r²SCAN+SOC gives a (100)-oriented surface of monoclinic Pd8CuIn2 intermetallic in C2/m (film thickness 20.0 Å) a density of states within about 0.2 eV of the Fermi level of 0.504 states/eV per atom.
BEEF-vdW gives a (001)-oriented surface of orthorhombic zirconium zinc carbide Zr2ZnC in Cmcm (film thickness 4.5 Å) a work function of 3.58 eV.
rMS-RPBEl gives the (100) surface of LaOsGe3 in I4mm (13.2 Å film) a work function of 3.98 eV.
LDA gives cubic Na9Li6Mg intermetallic in Pm-3m (distant dopant pair) (remark: doubtful: the cells may differ in a second way, such as a distortion that only some of them made, so their differences needn't come from the stated change) an interaction energy of the pair (negative for attraction) of -0.047 eV.
r²SCAN predicts that hexagonal hafnium zinc carbide Hf2ZnC in P63/mmc has a formation energy of -0.64 eV per atom.
r²SCAN+SOC predicts that a Hg atom occupying a Zn lattice site in trigonal CaMgZn2Al2 intermetallic in P-3m1 (site fraction 1/12) has a density of states within about 0.4 eV of the Fermi level of 0.344 states/eV per atom.
SCAN+rVV10 predicts that Al8AsP3Sb4 in R-3m (remark: doubtful: it includes the strain energy of another functional's geometry) has an energy of mixing from Al2AsSb and Al2PSb in the R-3m structure of 2.997 meV/atom.
r²SCAN gives a neutral Br vacancy in Fr4ClBr3 in Pm-3m (32-atom cell) a net spin moment of the cell of 1 μB and a largest spin moment on one atom of 0.024 μB.
PBEsol predicts that MgZn2P2 in P-3m1 has a hole mass (harmonic mean over directions) of 0.282 m_e, a shear modulus (Hill average) of 42.88 GPa, a Young's modulus (Hill average) of 109.2 GPa, an elastic constant C11 of 160.1 GPa and an elastic constant C12 of 57.75 GPa.
PBEsol predicts that monoclinic Ga2AlBAs4 in Cm has a volume of 20.2 Å³ per atom.
SCAN+rVV10 gives monoclinic Sc2Y2As2BiSb in Pm a calculated band gap of 0.00 eV.
PBEsol gives orthorhombic indium aluminum arsenide InAl2As3 in Cmc21 a volume of 24.4 Å³ per atom.
HSE06+D3(BJ) predicts that monoclinic HfZr2STe5 in Cm (remark: doubtful: it includes the strain energy of another functional's geometry) has a formation energy of -1.13 eV per atom.
HSEsol+SOC gives monoclinic bismuth selenide BiSe2 in C2/m a calculated band gap of 0.69 eV.
r²SCAN predicts that monoclinic NiAg4Al5 intermetallic in Pm has a density of states within about 0.4 eV of the Fermi level of 0.263 states/eV per atom.
r²SCAN gives a La atom occupying a Ca lattice site (next to 4 Au and 3 Pt) in orthorhombic Ca2PtAu intermetallic in Amm2 (site fraction 1/12) a lattice constant a of 4.513 Å, a lattice constant b of 3.990 Å, a lattice constant c of 10.74 Å, a mean distance from the doped site to its 7 nearest neighbours of 3.065 Å and a change in volume per atom of 1.181 %.
HSE06 gives the (100) surface of Zr3W3N4 in C2 (3.9 Å film) a work function of 3.21 eV.
PBEsol gives a Ba atom occupying a Sr lattice site in hexagonal strontium iron nitride Sr3FeN3 in P63/m (site fraction 1/12) a substitution energy of 0.31 eV.
r²SCAN+SOC gives a (101)-oriented surface of tetragonal Ru2PtAl3 intermetallic in P4/mmm (film thickness 11.4 Å) (remark: doubtful) a density of states within about 0.2 eV of the Fermi level of 0.463 states/eV per atom.
MS-PBEl predicts that an In atom occupying a Ta lattice site in cubic TaC (site fraction 1/27) has a density of states within about 0.4 eV of the Fermi level of 0.275 states/eV per atom.
r²SCAN predicts that a (100)-oriented surface of tetragonal TiNb3C2N2 in I4/mmm (film thickness 6.6 Å) has a mean distance to the nearest neighbour of 2.117 Å, a distance between the film's outermost nuclei of 4.681 Å and a shortest distance between two atoms of 2.015 Å.
r²SCAN predicts that monoclinic Hf2N2O in P21/m has a lattice constant a of 4.255 Å, a lattice constant b of 3.427 Å and a lattice constant c of 8.663 Å.
MS-B86bl predicts that AgCu9 in Cmmm has a calculated band gap of 0.00 eV.
HSE06 gives a neutral vacant F site in tetragonal YSeF in P4/nmm (simulation box of 24 atoms) a calculated widest gap near the Fermi level of 0.724 eV, a calculated gap between filled and empty levels of 0.364 eV, a net spin moment of the cell of 1 μB and a largest spin moment on one atom of 0.056 μB.